Relaxed structures from a DFT study of these cases:
- a regular As-As bond with added 2 F near the interface of Al2O3 on As-terminated In0.5Ga0.5As(001)
- a regular As-As bond near the interface of Al2O3 on As-terminated In0.5Ga0.5As(001)

They can include metastable forms and reference structures, such as a clean host or a free molecule. Learned potentials proposed many of the starting structures, and made any amorphous part.

A periodic cell (Al58As56F2Ga24H4In24O81), relaxed in r2SCAN:
249
Lattice="11.849 0 0 0 11.7451 0 -0.5169 -0.4714 31.2563" pbc="T T T"
As 4.129 4.639 0.164
As 1.08 0.794 0.326
H 5.27 5.681 0.31
As 8.036 1.913 0.357
As 10.549 4.805 0.376
As 7.166 6.718 0.367
H 10.146 11.256 0.386
As 0.636 6.39 0.475
As 3.429 9.302 0.616
In 5.758 2.833 1.574
In 5.694 8.563 1.635
In 11.8 8.704 1.596
In 11.575 2.765 1.673
Ga 2.73 11.327 1.774
Ga 2.603 5.614 1.884
Ga 8.82 5.739 1.929
Ga 8.414 0.135 1.96
As 4.125 1.282 3.013
As 7.29 10.07 3.134
As 7.318 4.223 3.226
As 4.104 7.092 3.248
As 10.084 7.393 3.222
As 10.088 1.307 3.294
As 1.378 4.051 3.293
As 1.372 10.024 3.368
In 11.639 5.741 4.603
In 5.696 11.605 4.603
Ga 2.826 2.674 4.686
Ga 8.658 2.77 4.723
In 5.694 5.649 4.731
Ga 2.789 8.567 4.743
Ga 8.681 8.693 4.726
In 11.636 11.523 4.776
As 7.296 1.273 6.144
As 10.047 4.281 6.12
As 7.298 7.191 6.137
As 4.153 10.11 6.133
As 1.439 1.26 6.169
As 4.135 4.146 6.187
As 1.389 7.12 6.168
As 10.014 10.104 6.233
In 11.667 2.788 7.576
Ga 2.75 5.648 7.607
Ga 8.669 5.731 7.607
In 5.735 8.659 7.645
Ga 2.79 11.544 7.642
Ga 8.661 11.586 7.647
In 5.739 2.725 7.679
In 11.649 8.602 7.654
As 10.06 1.317 9.046
As 4.114 7.139 9.044
As 4.138 1.257 9.137
As 1.392 4.23 9.095
As 7.321 4.263 9.091
As 10.023 7.162 9.118
As 1.411 10.089 9.098
As 7.322 10.13 9.123
In 11.653 -0.152 10.536
Ga 8.716 2.791 10.517
Ga 2.766 8.581 10.542
Ga 2.767 2.767 10.551
In 5.686 5.709 10.572
In 11.612 5.668 10.574
Ga 8.682 8.669 10.59
In 5.753 11.573 10.642
As 1.372 1.349 12.002
As 7.367 1.385 12.026
As 1.36 7.142 12.01
As 7.285 7.191 12.02
As 4.166 10.009 12.005
As 10.076 10.147 12.039
As 4.117 4.212 12.058
As 10.06 4.169 12.06
Ga 2.783 -0.187 13.312
Ga 8.645 5.68 13.413
Ga 8.762 -0.038 13.488
Ga 2.667 5.642 13.489
In -0.191 8.639 13.51
In -0.178 2.758 13.619
In 5.79 2.821 13.566
In 5.741 8.612 13.619
As 4.131 1.225 14.789
As 1.415 10.234 14.827
As 3.996 7.084 14.943
As 9.96 7.124 14.862
As 7.407 10.259 14.889
As 1.379 4.226 15.144
As 7.31 4.399 15.066
As 10.116 1.316 15.163
Ga 2.844 8.84 16.271
Ga 8.775 8.764 16.311
In 5.623 -0.213 16.378
Ga 2.778 2.501 16.418
Ga 8.69 2.915 16.484
In 11.513 5.771 16.478
In -0.093 -0.249 16.639
In 5.517 5.707 16.595
As 0.748 7.955 17.499
As 6.577 7.97 17.508
H 8.415 0.314 17.753
As 2.12 0.57 17.805
As 7.31 1.353 17.785
As 4.559 3.496 17.756
As 10.632 9.441 17.926
As 4.651 9.589 17.855
As 9.971 4.511 18.238
H 1.065 7.657 18.951
Al 3.015 3.979 19.436
O 9.621 -0.229 19.73
O 1.412 4.689 19.724
Al -0.161 3.769 19.838
O 6.881 5.925 19.815
Al 6.927 7.878 19.905
O 0.007 1.981 19.965
Al 8.632 5.737 19.98
Al 1.582 1.078 20.102
Al 7.471 1.773 20.217
O 6.946 9.657 20.168
O 4.554 0.396 20.31
O 8.78 7.515 20.394
Al 10.412 1.064 20.497
O 9.145 2.351 20.519
O 3.828 5.202 20.537
Al 8.348 10.695 20.52
O 2.756 2.529 20.659
O 6.115 2.842 20.712
Al 5.652 10.866 20.651
Al 4.52 2.009 20.764
Al 5.482 5.785 20.874
O 7.152 0.196 20.981
Al 2.137 5.886 21.017
O 5.467 7.555 21.079
O 1.161 -0.09 21.311
O 2.655 7.557 21.405
O 11.134 3.925 21.543
O 8.735 4.992 21.61
O 0.397 6.442 21.555
Al 9.855 8.27 21.662
O -0.301 8.932 21.858
O 9.13 9.891 21.884
Al 9.346 3.358 22
Al 4.163 8.354 22.015
O 4.748 10.077 22.021
O 10.515 0.731 22.266
O 6.24 5.178 22.401
Al 1.094 7.887 22.383
Al 0.65 10.44 22.404
O 4.431 2.704 22.496
Al 6.193 3.384 22.478
O 1.979 4.795 22.464
O 7.802 2.59 22.642
Al 0.176 5.038 22.582
Al 2.71 3.229 22.709
Al 7.927 5.926 22.947
O 9.294 7.196 22.99
O 1.942 9.429 23.039
Al 9.733 10.856 23.241
Al 11.42 1.833 23.329
O 1.237 2.447 23.272
O 10.121 3.008 23.634
Al 4.803 11.021 23.59
O 4.133 7.75 23.722
O 5.898 0.795 23.762
O 11.405 10.752 23.857
O 8.48 0.062 24.012
Al 7.487 1.524 24.024
O 3.543 0.567 24.111
O 1.261 7.296 24.065
O 7.111 7.097 24.233
O 6.143 3.201 24.336
O 11.424 5.212 24.256
Al 4.64 1.999 24.427
O 8.336 4.878 24.407
O 6.136 10.047 24.373
Al 2.601 8.588 24.547
O 9.045 9.484 24.535
O 3.218 3.345 24.574
Al 8.822 7.759 24.627
Al 5.42 7.205 24.8
Al 9.989 4.282 24.874
O 3.775 10.018 24.852
O -0.018 1.414 25.002
Al 7.707 10.501 24.973
Al 1.511 2.44 25.17
Al 6.738 4.637 25.213
O 5.168 5.496 25.311
Al 0.858 6.025 25.279
Al -0.147 -0.259 25.45
Al 3.017 -0.239 25.66
O 7.893 1.677 25.818
Al 3.62 4.644 25.766
O 2.538 5.963 25.879
O 1.373 10.797 25.933
O 9.595 7.032 25.965
Al 5.309 9.893 26.004
O 0.921 3.8 26.119
O 2.442 1.368 26.267
O 4.911 2.083 26.265
O 5.364 8.128 26.319
O 2.261 8.502 26.296
O 9.9 3.429 26.41
O 10.349 0.074 26.571
O 7.073 10.343 26.602
Al 9.502 1.663 26.659
Al 6.553 2.354 26.77
O 0.36 6.735 26.83
O 6.9 4.093 26.855
O 4.4 11.177 26.896
Al 10.692 7.602 27.177
O 11.199 9.306 27.229
Al 1.172 9.613 27.321
O 3.246 3.871 27.375
Al 2.178 7.053 27.409
Al 3.487 2.08 27.53
Al 1.168 3.727 27.874
Al 5.256 7.622 28.051
Al 10.634 10.796 28.122
Al 9.735 3.78 28.231
O 3.835 6.584 28.184
O 8.435 8.551 28.314
Al 7.662 10.07 28.252
O 6.795 1.882 28.395
O 9.311 2.034 28.407
O 0.516 11.172 28.365
O 6.641 6.608 28.483
O 1.801 2.154 28.611
O -0.446 4.157 28.617
Al 6.827 4.833 28.552
O 8.622 5.102 28.572
O 1.796 8.498 28.637
Al 4.76 -0.432 28.667
O 1.692 5.382 28.673
O 8.988 11.199 28.672
O 10.47 6.886 28.798
O 4.719 9.156 28.776
O 4.413 1.429 28.94
O 5.17 4.174 28.906
Al 3.553 4.958 28.866
Al 8.555 6.923 28.925
O 6.511 11.151 29.088
Al 7.949 0.822 29.226
O 3.013 11.075 29.241
Al 1.591 0.485 29.292
Al -0.042 5.778 29.294
Al 5.662 2.57 29.619
Al 3.101 9.289 29.566
F 7.118 3.693 30.026
F 8.277 7.152 30.672
As 10.893 10.2 30.988

A periodic cell (Al58As56F2Ga24H4In24O81, charge -1, net moment 1 μB), relaxed in r2SCAN:
249
Lattice="11.849 0 0 0 11.7451 0 -0.5169 -0.4714 31.2563" pbc="T T T"
As 4.27 4.623 0.116
As 8.247 1.921 0.263
H 5.369 5.659 0.29
As 7.995 7.198 0.285
As 1.056 0.713 0.427
As 10.735 4.707 0.44
As 0.779 6.352 0.535
As 3.569 9.262 0.582
As 11.062 10.797 0.576
In 5.96 8.568 1.399
In 6.017 2.716 1.512
Ga 8.907 0.043 1.679
In 11.762 2.743 1.801
In 0.073 8.55 1.798
Ga 2.848 11.264 1.775
Ga 2.795 5.602 1.883
Ga 9.024 5.691 1.895
As 4.283 1.246 2.961
As 7.548 10.081 2.974
As 4.336 7.13 3.141
As 7.469 4.218 3.172
As 10.217 1.313 3.349
As 1.594 4.052 3.327
As 10.222 7.264 3.348
As 1.54 9.986 3.421
In 5.914 11.537 4.472
Ga 3.021 2.63 4.673
Ga 8.789 2.772 4.703
In 5.844 5.644 4.66
In -0.019 5.663 4.68
Ga 3.014 8.532 4.715
Ga 8.786 8.692 4.677
In -0.069 11.523 4.78
As 7.424 1.241 6.096
As 10.18 4.237 6.146
As 7.431 7.171 6.11
As 4.353 10.106 6.087
As 1.605 1.239 6.16
As 4.307 4.138 6.157
As 1.583 7.109 6.159
As 10.149 10.073 6.203
In -0.041 2.74 7.57
In 5.882 2.689 7.64
Ga 2.907 5.616 7.588
Ga 8.804 5.719 7.584
In -0.056 8.575 7.613
In 5.874 8.628 7.618
Ga 2.955 11.51 7.602
Ga 8.791 11.563 7.601
As 10.181 1.28 9.027
As 4.251 7.116 9.029
As 4.271 1.238 9.111
As 1.527 4.203 9.07
As 7.452 4.234 9.062
As 10.158 7.147 9.092
As 1.55 10.066 9.061
As 7.453 10.108 9.093
Ga 2.885 2.735 10.527
Ga 8.834 2.76 10.489
In -0.119 5.632 10.537
In 5.809 5.668 10.543
Ga 2.884 8.551 10.511
In -0.072 11.556 10.502
Ga 8.804 8.646 10.558
In 5.876 11.545 10.606
As 1.474 1.327 11.977
As 7.474 1.361 12.001
As 10.168 4.144 12.032
As 4.225 4.184 12.035
As 1.47 7.109 11.974
As 7.398 7.161 11.986
As 4.274 9.992 11.969
As 10.184 10.127 12.009
Ga 2.881 11.531 13.279
Ga 8.739 5.643 13.387
Ga 8.86 -0.067 13.46
In 5.886 2.788 13.543
Ga 2.761 5.607 13.46
In -0.097 8.599 13.46
In -0.088 2.729 13.596
In 5.838 8.578 13.57
As 4.215 1.199 14.765
As 10.043 7.108 14.821
As 1.498 10.198 14.772
As 4.08 7.07 14.898
As 7.495 10.222 14.851
As 7.394 4.368 15.045
As 10.189 1.294 15.141
As 1.466 4.196 15.121
Ga 2.919 8.82 16.229
Ga 8.853 8.735 16.285
In 5.703 11.487 16.33
Ga 2.857 2.456 16.408
In -0.26 5.756 16.431
Ga 8.759 2.883 16.485
In 5.58 5.687 16.551
In -0.017 11.458 16.575
As 0.814 7.943 17.464
As 6.641 7.948 17.492
As 4.596 3.525 17.741
H 8.454 0.281 17.815
As 2.182 0.496 17.764
As 7.336 1.314 17.765
As 4.709 9.568 17.821
As 10.696 9.427 17.894
As 10.008 4.521 18.168
H 1.137 7.645 18.915
Al 3.02 3.989 19.412
O 1.429 4.743 19.701
O -0.031 2.052 19.76
Al -0.146 3.832 19.825
O 6.863 5.882 19.793
Al 8.618 5.629 19.896
Al 6.93 7.845 19.897
O 9.708 11.421 19.924
Al 1.493 1.108 19.992
Al 7.409 1.75 20.191
O 6.952 9.626 20.205
O 4.533 0.347 20.381
Al 10.42 1.139 20.439
O 9.054 2.362 20.371
O 8.772 7.415 20.352
O 2.731 2.488 20.483
O 3.816 5.219 20.523
Al 8.351 10.67 20.619
Al 5.66 10.842 20.708
Al 4.431 1.964 20.821
O 6.051 2.764 20.767
Al 5.472 5.752 20.853
O 7.149 0.175 21.007
Al 2.131 5.924 21
O 5.468 7.524 21.1
O 0.84 -0.015 21.185
O 2.631 7.614 21.39
O 11.222 3.924 21.544
O 8.79 4.808 21.481
O 0.382 6.468 21.552
Al 9.752 8.149 21.654
O 11.406 8.896 21.827
Al 9.419 3.125 22.023
Al 4.165 8.346 22.029
O 8.979 9.734 21.996
O 4.763 10.062 22.092
O 10.412 1.366 22.189
O 6.263 5.118 22.349
Al 1.046 7.959 22.323
Al 0.43 10.478 22.289
O 4.324 2.738 22.507
Al 6.173 3.301 22.527
O 2.011 4.903 22.49
Al 0.185 5.069 22.612
O 7.804 2.494 22.707
Al 7.97 5.676 22.755
Al 2.709 3.378 22.897
O 9.026 7.127 22.984
O 1.787 9.571 22.955
O 1.228 2.587 23.33
Al 11.391 2.125 23.376
Al 9.48 10.357 23.535
O 3.997 7.813 23.738
O 11.163 10.787 23.743
Al 4.733 11.063 23.651
O 5.845 0.845 23.75
O 10.125 3.286 23.754
Al 7.503 1.353 24.024
O 1.153 7.49 24.042
O 8.371 -0.194 24.156
O 3.503 0.636 24.17
O 6.013 3.334 24.34
O 8.255 4.923 24.327
O -0.396 5.365 24.269
Al 4.613 2.067 24.498
Al 2.449 8.734 24.523
O 5.995 10.096 24.532
O 6.852 6.885 24.624
O 3.143 3.374 24.678
Al 8.586 7.405 24.74
O 8.834 9.174 24.74
O -0.053 1.431 24.94
Al 5.128 7.197 24.935
O 3.63 10.077 24.864
Al 9.925 4.606 25.004
Al 6.583 4.903 25.11
Al 1.445 2.448 25.24
Al 7.561 10.312 25.216
Al -0.262 -0.22 25.32
Al 0.683 6.345 25.305
O 4.871 5.502 25.359
Al 2.909 -0.189 25.686
O 7.82 1.716 25.779
Al 3.389 4.685 25.868
O 2.296 5.999 25.949
O 9.634 6.624 25.887
O 1.227 10.835 25.886
Al 5.127 9.884 26.133
O 0.776 3.691 26.224
O 2.364 1.379 26.336
O 4.861 2.147 26.316
O 2.114 8.537 26.282
O 10.213 0.129 26.414
O 9.786 3.55 26.438
O 5.059 8.136 26.403
Al 9.45 1.78 26.563
Al 6.516 2.551 26.71
O 6.851 4.291 26.735
O 6.918 10.06 26.796
O 0.171 6.892 26.909
O 4.273 11.245 26.913
O 11.037 9.338 27.113
Al 10.355 7.63 27.304
Al 0.992 9.612 27.274
O 3.063 3.88 27.457
Al 2 7.106 27.482
Al 3.418 2.104 27.583
Al 1.062 3.704 27.943
Al 10.482 10.864 27.896
O 8.698 8.33 27.974
Al 5.107 7.692 28.146
O 9.29 1.984 28.328
Al 9.643 3.78 28.257
O 3.675 6.664 28.271
O 6.806 2.176 28.386
O 0.306 11.171 28.384
Al 6.728 4.922 28.457
O 6.532 6.699 28.517
Al 7.619 9.876 28.457
O 8.507 5.083 28.639
O 1.662 8.6 28.641
Al 4.696 -0.349 28.677
O 1.688 2.132 28.696
O 11.304 4.13 28.694
O 5.084 4.273 28.73
O 1.566 5.416 28.711
O 8.938 11.101 28.672
O 4.59 9.29 28.753
O 6.464 -0.388 28.929
Al 3.443 5.011 28.909
O 4.391 1.507 28.966
O 10.389 6.832 28.965
Al 7.845 0.841 29.102
Al 8.448 6.916 29.084
O 2.892 11.171 29.247
Al 1.413 0.47 29.303
Al -0.131 5.739 29.39
Al 2.978 9.39 29.55
Al 5.579 2.74 29.585
F 7.188 9.031 29.872
F 6.839 3.917 30.202
H 10.303 9.989 30.383

A periodic cell (Al58As56F2Ga24H4In24O81, charge -1, net moment 1 μB), relaxed in r2SCAN:
249
Lattice="11.849 0 0 0 11.7451 0 -0.5169 -0.4714 31.2563" pbc="T T T"
As 4.053 4.602 0.091
As 1.025 0.812 0.299
As 8.011 1.937 0.35
As 10.511 4.789 0.323
H 10.113 11.233 0.292
As 0.605 6.373 0.465
As 6.606 6.461 0.615
As 3.293 9.35 0.601
In 5.694 2.928 1.54
In 11.734 8.685 1.554
In 11.512 2.767 1.653
In 5.505 8.599 1.666
Ga 2.594 5.597 1.834
Ga 8.712 5.742 1.77
H 5.9 5.906 1.834
Ga 2.643 11.365 1.784
Ga 8.337 0.154 1.952
As 4.079 1.307 2.99
As 9.979 7.37 3.143
As 7.21 10.066 3.099
As 7.322 4.184 3.247
As 10.038 1.293 3.289
As 1.33 4.053 3.264
As 3.974 7.118 3.303
As 1.284 10.017 3.358
In 11.547 5.728 4.539
In 5.617 11.597 4.575
Ga 2.762 2.67 4.66
Ga 8.598 2.72 4.735
In 5.643 5.638 4.679
Ga 8.612 8.674 4.676
Ga 2.652 8.552 4.771
In 11.569 11.509 4.769
As 9.992 4.262 6.105
As 7.238 7.178 6.113
As 4.075 10.098 6.118
As 1.383 1.249 6.156
As 7.226 1.232 6.152
As 4.078 4.146 6.162
As 1.264 7.09 6.177
As 9.939 10.082 6.212
In 11.617 2.781 7.557
Ga 2.683 5.635 7.581
Ga 8.614 5.718 7.58
In 5.674 8.649 7.612
Ga 2.733 11.537 7.628
Ga 8.595 11.555 7.639
In 5.676 2.721 7.653
In 11.562 8.592 7.653
As 10.008 1.299 9.026
As 4.056 7.128 9.021
As 4.086 1.249 9.127
As 1.344 4.213 9.088
As 7.269 4.248 9.073
As 9.954 7.144 9.121
As 1.352 10.075 9.084
As 7.262 10.102 9.12
In 11.604 -0.159 10.52
Ga 2.722 2.755 10.542
Ga 8.67 2.777 10.495
In 5.636 5.701 10.545
Ga 2.716 8.57 10.522
In 11.567 5.658 10.557
Ga 8.624 8.65 10.588
In 5.705 11.566 10.624
As 1.33 1.335 11.995
As 7.327 1.373 12.013
As 4.079 4.202 12.048
As 10.019 4.153 12.045
As 1.319 7.129 11.999
As 7.232 7.171 12.018
As 4.12 9.998 11.989
As 10.031 10.135 12.026
Ga 2.748 -0.197 13.303
Ga 8.609 5.664 13.399
Ga 8.727 -0.048 13.475
Ga 2.633 5.633 13.477
In 11.622 8.633 13.493
In -0.212 2.751 13.606
In 5.759 2.814 13.552
In 5.698 8.608 13.605
As 4.106 1.212 14.779
As 9.927 7.112 14.846
As 1.383 10.221 14.819
As 3.961 7.076 14.935
As 7.373 10.25 14.878
As 1.353 4.213 15.134
As 7.287 4.384 15.06
As 10.089 1.304 15.153
Ga 2.82 8.836 16.264
Ga 8.744 8.752 16.293
In 5.6 -0.217 16.378
Ga 2.762 2.492 16.41
Ga 8.671 2.901 16.479
In 11.491 5.766 16.46
In 5.497 5.703 16.578
In -0.115 11.49 16.632
As 0.718 7.951 17.489
As 6.555 7.963 17.502
H 8.404 0.3 17.748
As 4.558 3.489 17.732
As 2.106 0.555 17.792
As 7.301 1.342 17.794
As 4.628 9.58 17.85
As 10.6 9.434 17.91
As 9.98 4.501 18.234
H 1.025 7.644 18.941
Al 3.039 3.974 19.43
O 9.648 -0.212 19.723
O 1.439 4.693 19.717
Al -0.135 3.777 19.833
O 6.906 5.93 19.803
Al 6.951 7.883 19.895
O 0.034 1.99 19.964
Al 8.656 5.74 19.974
Al 1.604 1.08 20.095
Al 7.498 1.776 20.228
O 6.975 9.666 20.154
O 4.59 0.393 20.305
O 8.806 7.521 20.378
Al 10.44 1.075 20.5
O 9.172 2.36 20.517
O 3.859 5.204 20.521
Al 8.382 10.7 20.511
O 2.787 2.519 20.625
O 6.135 2.84 20.708
Al 5.69 10.871 20.666
Al 4.541 2.003 20.767
Al 5.511 5.789 20.866
O 7.188 0.196 20.991
Al 2.172 5.89 21.009
O 5.501 7.56 21.076
O 1.189 -0.088 21.306
O 2.696 7.56 21.401
O 11.16 3.939 21.535
O 0.435 6.448 21.542
O 8.758 4.997 21.602
Al 9.884 8.276 21.649
O -0.268 8.934 21.852
O 9.166 9.899 21.873
Al 9.374 3.366 22.003
Al 4.202 8.356 22.024
O 4.787 10.08 22.029
O 10.548 0.741 22.266
O 6.265 5.18 22.391
Al 1.132 7.891 22.378
Al 0.681 10.444 22.405
O 4.452 2.708 22.49
Al 6.217 3.386 22.476
O 2.014 4.799 22.454
O 7.828 2.59 22.634
Al 0.21 5.046 22.573
Al 2.747 3.246 22.747
Al 7.951 5.931 22.942
O 9.314 7.204 22.969
O 1.977 9.432 23.035
Al 9.761 10.859 23.243
Al 11.451 1.839 23.338
O 1.269 2.457 23.278
O 10.152 3.016 23.632
Al 4.84 11.024 23.601
O 4.176 7.752 23.727
O 5.932 0.802 23.765
O 11.435 10.757 23.854
O 8.513 0.073 24.012
Al 7.518 1.536 24.032
O 1.308 7.289 24.049
O 3.58 0.572 24.116
O -0.387 5.213 24.242
O 7.141 7.101 24.229
O 6.173 3.208 24.328
Al 4.676 2.002 24.446
O 8.368 4.878 24.391
O 6.173 10.052 24.378
Al 2.638 8.586 24.547
O 9.074 9.491 24.521
O 3.259 3.354 24.582
Al 8.853 7.765 24.611
Al 5.455 7.209 24.822
Al 10.024 4.297 24.878
O 3.813 10.02 24.852
O 0.02 1.412 25.005
Al 7.742 10.512 24.979
Al 1.541 2.443 25.183
Al 6.778 4.638 25.211
O 5.209 5.496 25.318
Al 0.907 6.014 25.268
Al -0.119 -0.261 25.457
Al 3.054 -0.237 25.666
O 7.919 1.686 25.824
Al 3.665 4.645 25.793
O 2.588 5.968 25.866
O 9.655 7.018 25.914
O 1.41 10.8 25.92
Al 5.349 9.893 26.016
O 0.96 3.819 26.109
O 2.488 1.375 26.264
O 4.947 2.108 26.275
O 5.412 8.13 26.342
O 2.304 8.503 26.291
O 9.939 3.432 26.406
O 10.373 0.078 26.566
O 7.11 10.349 26.604
Al 9.532 1.671 26.67
Al 6.589 2.374 26.793
O 6.957 4.107 26.848
O 0.403 6.75 26.79
O 4.437 11.179 26.898
Al 10.727 7.598 27.146
O 11.229 9.312 27.193
Al 1.201 9.608 27.305
O 3.254 3.88 27.397
Al 2.211 7.045 27.411
Al 3.513 2.09 27.552
Al 1.227 3.751 27.872
Al 5.297 7.627 28.093
Al 10.662 10.783 28.123
Al 9.781 3.794 28.24
O 3.876 6.588 28.177
O 8.48 8.539 28.28
Al 7.703 10.06 28.254
O 0.546 11.169 28.348
O 6.839 1.899 28.412
O 9.352 2.044 28.412
O 8.676 5.128 28.54
O 1.823 2.148 28.593
O -0.393 4.162 28.609
Al 6.883 4.859 28.553
O 6.662 6.622 28.581
O 1.822 8.503 28.623
Al 4.79 -0.424 28.675
O 1.726 5.429 28.656
O 9.016 11.206 28.662
O 10.55 6.898 28.762
O 4.735 9.167 28.799
O 4.458 1.432 28.939
O 5.222 4.162 28.852
Al 3.615 4.976 28.913
Al 8.643 6.945 29.014
O 6.545 11.148 29.084
Al 7.976 0.82 29.236
O 3.034 11.093 29.238
Al 1.603 0.492 29.29
Al 0.001 5.789 29.289
Al 5.699 2.593 29.633
Al 3.106 9.307 29.565
F 7.159 3.754 30.029
F 8.58 7.116 30.696
As 10.884 10.183 30.945
